Computed values

[PBEsol] rhombohedral PbRhSrBa (R3m, #160) (remark: doubtful): Fermi velocity averaged over the Fermi surface = 2.998 10⁵ m/s
[PET-OMat-S+D3(BJ) (machine-learned potential)] trigonal Zn3Hg3S4Se2 (P3m1, #156), +0.75% uniaxial strain parallel to [11-20]: volume per atom = 24 A^3/atom